We ran HSE06 ΔSCF on a Si atom (bonded to 2 O at 1.64 to 1.65 Å and 2 Si at 2.32 to 2.34 Å; 0.7 Å from the defect's centre; 0.9 Å into the Si from the interface) at a regular Si-Si bond with added H (charge 0; spin moment 1 μB; 0.5 Å into the Si from the interface) in a stack of SiO2 on Si(001) (model 3) (remark: atoms' shifts narrowly missed their lab check; one small model of the interface; the mean of any spin-split line; the passivant doesn't stay bonded at the defect; the named bond stays whole, and another breaks; the frozen core made Si's shifts 12% too large in test molecules) and found that its core-level Si 2p binding-energy shift (relative to the same atom without the defect) is 0.09 eV.